Computed values

Sr2CrRuO6 (P63mc, no. 186) / r2SCAN / magnetic moment: 0.00 μB per atom
Ni2TeS2 (P3) / r2SCAN+rVV10 / formation enthalpy: -0.36 eV/atom